DFT results

Task: estimate the r2SCAN+rVV10 result for a shorted MIM capacitor with a wurtzite Al$_{0.67}$Sc$_{0.33}$N(0001) dielectric and Pt(111) electrodes (8 cation planes thick, ordered alloy with zigzag chains of the rarer cation, fcc Pt strained to fit the film, abrupt single-domain model, polarized from bottom to top, with one added N atom in the bottom electrode, one per 55 Å², neutral cell, planes counted from the interface that the polarization points away from) (remark: not checked against measurements).
Answer: defect-induced band shift relative to the Fermi level in cation plane 1 0.05 eV, defect-induced band shift relative to the Fermi level in cation plane 2 0.14 eV, defect-induced band shift relative to the Fermi level in cation plane 3 0.14 eV, defect-induced band shift relative to the Fermi level in cation plane 4 0.10 eV, defect-induced band shift relative to the Fermi level in cation plane 5 0.07 eV and defect-induced band shift relative to the Fermi level in cation plane 6 0.04 eV

Task: estimate the r2SCAN+rVV10 result for a short-circuited Pt(110)/HfO$_2$(001)/Pt(110) capacitor with a polar Pca2_1 film (8 cation planes thick, fcc Pt strained to fit the film, abrupt single-domain model, polarization counted from cubic fluorite, polarized from bottom to top, with one O moved from the film's outermost layer into the electrode at the top interface, one per 79 Å², neutral cell, planes counted from the interface that the polarization points away from) (remark: not checked against measurements; the electrode is strained by up to 6.2%; an electrode reconstructed; the defect may be spread over several sites).
Answer: defect-induced band shift relative to the Fermi level in cation plane 1 0.00 eV, defect-induced band shift relative to the Fermi level in cation plane 2 -0.03 eV, defect-induced band shift relative to the Fermi level in cation plane 3 -0.07 eV, defect-induced band shift relative to the Fermi level in cation plane 4 -0.11 eV, defect-induced band shift relative to the Fermi level in cation plane 5 -0.14 eV and defect-induced band shift relative to the Fermi level in cation plane 6 -0.17 eV

Task: estimate the r2SCAN+rVV10 result for (0001)-oriented wurtzite AlN between short-circuited (110)-oriented NiAl electrodes (8 cation planes thick, CsCl-type NiAl strained to fit the film, abrupt single-domain model, polarized from bottom to top, with one N moved from the film's outermost layer into the electrode at the top interface, one per 42 Å², neutral cell, planes counted from the interface that the polarization points away from) (remark: not checked against measurements; the electrode is strained by up to 6.0%).
Answer: defect-induced band shift relative to the Fermi level in cation plane 1 -0.05 eV, defect-induced band shift relative to the Fermi level in cation plane 2 -0.12 eV, defect-induced band shift relative to the Fermi level in cation plane 3 -0.19 eV, defect-induced band shift relative to the Fermi level in cation plane 4 -0.25 eV, defect-induced band shift relative to the Fermi level in cation plane 5 -0.32 eV and defect-induced band shift relative to the Fermi level in cation plane 6 -0.38 eV

Q: What does r2SCAN+rVV10 give for an orthorhombic (Pca2_1) Hf$_{0.5}$Zr$_{0.5}$O$_2$(001) ferroelectric capacitor with Ti-terminated TiN(111) electrodes at zero bias (8 cation planes thick, ordered alloy, rock-salt TiN strained to fit the film, abrupt single-domain model, polarization counted from cubic fluorite, polarized from bottom to top, with one added H atom between cation planes 7 and 8 from the bottom, one per 79 Å², neutral cell, planes counted from the interface that the polarization points away from) (remark: not checked against measurements; the film became distorted at an interface)?
A: The defect-induced band shift relative to the Fermi level in cation plane 1 is 0.00 eV, the defect-induced band shift relative to the Fermi level in cation plane 2 is 0.03 eV, the defect-induced band shift relative to the Fermi level in cation plane 3 is 0.06 eV, the defect-induced band shift relative to the Fermi level in cation plane 4 is 0.09 eV, the defect-induced band shift relative to the Fermi level in cation plane 5 is 0.10 eV and the defect-induced band shift relative to the Fermi level in cation plane 6 is 0.12 eV.